## vacancy-ordered double perovskite Cs₂PtI₆, iron incorporated on the platinum sublattice, 1-in-4 replacement
r2SCAN results
lattice constant a: 11.54 Å
mean distance from the doped site to its 6 nearest neighbours: 2.791 Å
change in volume per atom: -0.815 %

## Ti3ZrSe7Te, sheet
PBEsol results
density of states within about 0.4 eV of the Fermi level: 0.301 states/eV per atom